Computed values

Compound, Symmetry, System, Method, Surface energy per unit area [J/m^2]
Rh4Ga2Al3, I4/mmm, (001) surface, r²SCAN, 0.92
BiAuTe, P213, (201) surface, r²SCAN, 0.38
SbSiAs4Te3, P-3, (01-13) surface, r²SCAN, 0.26
Zr4W3Re5, Amm2, (013) surface, r²SCAN, 3.04